Na4Ir3O8 (No. 213)
functional: r2SCAN
volume: 12.1 Å³/atom